Simulation summary

Formula; Space group; System; Theory; Result
Hf₅TaAg₂; P4̄m2, No. 115; -; HSE06; DOS near E_F (about ±0.4 eV) 0.694 states/eV per atom
Ni₂PO₅; Fddd, No. 70; P-site C (C_P), sublattice concentration 1/4; PBEsol; "DOS near E_F (about ±0.4 eV) 0.428 states/eV per atom; total spin magnetic moment of the cell 0.003 μB; largest atomic spin magnetic moment 1.127 μB"
NbMo₄; I4/m, No. 87; Nb-site Zr (Zr_Nb), sublattice concentration 1/5; r2SCAN; DOS near E_F (about ±0.4 eV) 0.520 states/eV per atom
Ti₅TaC₅; P1̄, No. 2; neutral Ta self-interstitial (Taᵢ), supercell size: 33 atoms; r²SCAN+SOC; DOS near E_F (about ±0.4 eV) 0.306 states/eV per atom